DFT results

Calculations on the (100) surface of Zr2PtSi2 (Immm) (3.8 Å film) with r2SCAN+SOC yield a theoretical energy band gap of 0.0 eV.
Calculations on a slab model of the (110) surface of Ir2CoGe4 (~10 Å thick, indexed on the ordered crystal's axes, outermost Ge replaced by Si) with hybrid DFT (HSE06) yield a theoretical energy band gap of 0.0 eV.
With EV93, we obtain for the (11-20) surface of CdInAsS (R3m) (6.3 Å film) a theoretical energy band gap of 1.5 eV.
Calculations on V3B3C(001) surface (Cmcm) (4.4 Å thick layer) with DFT (PBEsol) yield a theoretical energy band gap of 0.0 eV.
With hybrid DFT (HSE06), we obtain for the (010) surface of ZrTiN (C2/m) (4.7 Å film) a theoretical energy band gap of 0.0 eV.
With HSE12s, we obtain for HfSTe (P3m1) a theoretical energy band gap of 0.3 eV.
Calculations on Ga5NPAs3 (Cm) with HSEsol yield a theoretical energy band gap of 0.5 eV.
With HISS+SOC, we obtain for Y2IrSi2 (P4/mbm) a theoretical energy band gap of 0.0 eV.